DFT results

NiSr2Ge (R3m, no. 160) / DFT-r2SCAN / a-axis lattice constant 4.228 Å / lattice parameter c 24.59 Å
ordered Cd0.875Hg0.125S0.75Se0.25 (P3m1, no. 156) / DFT-r2SCAN / a-axis lattice constant 4.210 Å / lattice parameter c 27.42 Å
Y7Pt2Se2 (Imm2) / DFT-r2SCAN / a-axis lattice constant 3.914 Å / lattice parameter b 15.27 Å / lattice parameter c 9.428 Å
Bi2SnMg (I-42d, no. 122) / DFT-r2SCAN / a-axis lattice constant 6.735 Å / lattice parameter c 13.30 Å / volumetric mass density 6.174 g/cm³ / average distance from each atom to its closest neighbor 2.896 Å / shortest nearest-neighbor distance 2.888 Å
AlPd2ScSr (I-4m2, no. 119), substitutional Sn impurity at the Al site (SnAl), substitution level 1/5 / DFT-r2SCAN / a-axis lattice constant 4.308 Å / lattice parameter c 11.86 Å / mean dopant-site bond length (CN = 4) 2.793 Å / relative change in mean atomic volume 1.141 %
FePd2Au (P4/mmm) / DFT-PBEsol / a-axis lattice constant 2.767 Å / lattice parameter c 7.581 Å / volumetric mass density 13.32 g/cm³ / average distance from each atom to its closest neighbor 2.642 Å / shortest nearest-neighbor distance 2.601 Å
SrBaGeSe4 (P21/m, no. 11), substitutional Pb impurity at the Ge site (PbGe), substitution level 1/4 / DFT-r2SCAN / a-axis lattice constant 7.183 Å / lattice parameter b 7.150 Å / lattice parameter c 8.858 Å / mean dopant-site bond length (CN = 4) 2.590 Å / relative change in mean atomic volume 2.184 %
Ti4Si2CN (P-3m1, no. 164), substitutional Al impurity at the Si site (AlSi), substitution level 1/8 / DFT-r2SCAN / a-axis lattice constant 3.009 Å / lattice parameter c 12.90 Å / mean dopant-site bond length (CN = 12) 2.868 Å / relative change in mean atomic volume 0.749 %